{"compound": "Co2Ni2Cu3", "space_group": "Imm2, orthorhombic", "system": "-0.5% uniaxial strain along [001]", "method": "r²SCAN", "longest distance from Cu to its first shell of neighbours [Å]": 2.531, "mean transverse strain [%]": 0.158}
{"compound": "Sr2Mg5Si3", "space_group": "P4mm, tetragonal", "method": "HSE06", "density of states within about 0.2 eV of the Fermi level [states/eV per atom]": 0.188}
{"compound": "CrNi6Sb", "space_group": "P4/mmm", "system": "-1.6% uniaxial strain along [110]", "method": "PBEsol", "net magnetic moment [μB per atom]": 0.29}
{"compound": "TaCo4Al3", "space_group": "I4/mmm", "method": "r2SCAN+rVV10", "formation energy [eV per atom]": -0.52}